Computed values

Cr3TiTa2P3 in Amm2 by rSCAN (remark: doubtful: it includes the strain energy of another functional's geometry) => energy relative to the composition-weighted average of TaCrP and TiCrP in their P-62m forms -28.11 meV per atom